Computed values

Compound  Symmetry  System  Method  Ionization potential (IP) [eV]
Tl2HgSe2  Pbam  (010) surface, 5.7 Å film  HSE06  5.29
Tl2ZnSiTe4  I-42m  (100) surface, 12.5 Å film  PBEsol  5.21